Calculated properties

Li₅PSe (P4/mmm), fixed Li₅PS cell by DFT (PBEsol) (remark: without LO-TO splitting) => highest zone-center phonon 495 cm-1